DFT results

HfTi₂SiC₄ (P3m1, #156), +1.6% (0001) biaxial strain, out-of-plane dimension fixed / DD-RSH-CAM / theoretical direct gap E_g,dir 1.534 eV
IrNiCu₄ (P4/mmm, #123) / DFT-LDA / D(E) averaged from about 0.2 eV below to about 0.2 eV above E_F 0.766 states/eV per atom
FrLuTe2 (P63/mmc) / r2SCAN+D3(BJ) / static ε_r 11.7
BaPdGeSi₂ (I4mm, #107) / WC / average volume per atom 20.2 Å³ per atom
NbVMo₂ (P4/mmm, #123) / OFR2 / D(E) averaged from about 0.2 eV below to about 0.2 eV above E_F 0.674 states/eV per atom / Fermi velocity averaged over the Fermi surface 6.463 10⁵ m/s
LaYIn₂S₆ (Pmn2₁, #31) / r2SCAN+SOC / theoretical band-gap energy 2.00 eV
Na₂LiAu₃C₆ (R32, #155) / GGA-PBEsol / directionally averaged hole effective mass (harmonic mean) 0.862 mₑ / G_H 19.19 GPa / Hill-averaged Young's modulus 49.48 GPa / stiffness matrix element C11 20.77 GPa / stiffness matrix element C12 15.69 GPa / stiffness matrix element C13 -1.80 GPa
FeCd₂Ag (P4/mmm, #123) / HSE (remark: doubtful: the cells may differ in a second way, such as a distortion that only some of them made, so their differences needn't come from the stated change; without LO-TO splitting) / highest optical phonon frequency at Γ 178 cm^-1
TiNb2 (Cmmm) / HSE (remark: without LO-TO splitting) / highest optical phonon frequency at Γ 240 cm^-1
InGa₄P₃Sb₂ (R3m, #160) / GGA-PBEsol / E_f -0.19 eV atom⁻¹
TiCoSi (P6̄2m, #189), +2.4% uniaxial deformation along [112̄0] / HISS / average volume per atom 12.5 Å³ per atom
CaNiCuSi2 (I-4m2) / PET-OMat-S (machine-learned potential) / softest optical mode frequency at q = 0 (negative if unstable) 127.0 cm^-1